First-principles data

r²SCAN run on Si with 2 Al and 1 As added and 1 host atom(s) removed (charge state +2, configuration 171426) finished: energy relative to the initial configuration = -1.45 eV
PBEsol run on HfO2: polar orthorhombic HfO2 with 1 Al added, and 1 Hf and 2 O removed, in charge state +1, structure 344163 finished: energy relative to the initial configuration = -0.25 eV